First-principles data

Within DFT (r2SCAN), a neutral O vacancy (site 1 of 3) in Ti4O (Pmmm) (30-atom cell, Ti-rich) is found to have an E_f of 0.0 eV.